Calculated properties

At the rVV10 level, C₁₂H₁₀CuN₁₂ (P-1) (-0.75% biaxial strain in the (001) plane) (remark: doubtful) shows a reciprocal of the direction-averaged inverse hole effective mass of 4.941 m_e.

According to r2SCAN, W₂Ti₂S₃Te₅ (P3m1) has a near-Fermi-level density of states (DOS, window half-width ≈ 0.4 eV) of 0.369 states/eV per atom.